First-principles data

According to r2SCAN, Al6Co7Mn in R-3, No. 148 has a magnetic moment of 0.37 μB per atom.
At the r2SCAN level, ZnAg3O2 in Pc, No. 7 shows a magnetic moment of 0.00 μB per atom.
At the r2SCAN+rVV10 level, KAg3Se2 in C2/m shows a magnetic moment of 0.00 μB per atom.
At the r2SCAN+U level, W6Co7NiTl3Na9O32 in Cm, No. 8 shows a magnetic moment of 0.00 μB per atom.
At the r2SCAN+rVV10 level, Co3Ce2P2N2 in I4/mmm, No. 139 shows a magnetic moment of 0.11 μB per atom.
According to r2SCAN+U, CoIBr in Cc, No. 9 has a magnetic moment of 0.00 μB per atom.
According to r2SCAN+rVV10, Ga2Zn2MnP4 in R3m, No. 160 has a magnetic moment of 0.00 μB per atom.
At the r2SCAN+rVV10 level, ZrMgSe3 in R3c, No. 161 shows a magnetic moment of 0.00 μB per atom.
According to r2SCAN+U, Ga3TiO6 in C2 has a magnetic moment of 0.00 μB per atom.
At the r2SCAN+U level, PtMnNiO5 in Cc, No. 9 (remark: the magnetic order is undecided) shows a magnetic moment of 0.00 μB per atom.
At the r2SCAN level, CoVTi8 in P4/m, No. 83 shows a magnetic moment of 0.00 μB per atom.
At the r2SCAN level, Fe3Ag4KF14 in R-3m, No. 166 (remark: the magnetic order is undecided) shows a magnetic moment of 0.23 μB per atom.
According to r2SCAN+rVV10, Ga4AgP3Se2 in R-3m, No. 166 has a magnetic moment of 0.00 μB per atom.
According to r2SCAN, Li5B7H26 in P21/c, No. 14 has a magnetic moment of 0.00 μB per atom.
According to r2SCAN, SnMgY2O6 in P21/c, No. 14 has a magnetic moment of 0.00 μB per atom.
According to r2SCAN, Ni3Co3Mo in P21/m, No. 11 (remark: the magnetic order is undecided) has a magnetic moment of 0.75 μB per atom.